Computed values

Formula; Space group; Method; Result
KTiF4; Pnma, #62; r2SCAN+U; "shear modulus 20.5 GPa; Young's modulus 51.6 GPa; Poisson ratio 0.26; density 2.91 g/cm³; hydrostatic bulk modulus 35.3 GPa; universal anisotropy index 1.9"
Sr3Pd4In2; C2/m, #12; r2SCAN meta-GGA; "field gradient Vzz (In) 16.0 ×10²¹ V/m²; field gradient's asymmetry (In) 0.14; quadrupole coupling size (In) 299 MHz; highest NQR line (In) 49.8 MHz"
tolovkite (IrSbS); P213; r2SCAN shifted to the HSE06 gap; "refractive index at long wavelengths 3.65; electronic permittivity 13.3; refractive index at 589 nm 4.26; onset of direct absorption at 1 per μm 2.33 eV; theoretical onset above band gap 0.12 eV; onset of direct absorption at 10 per μm 2.51 eV"
YPd2Bi; Fm-3m; r2SCAN meta-GGA; "electrons per atom (filled shells, Bi 6p) 3.5; band centre from the Fermi level (filled shells, Bi 6p) -3.62 eV"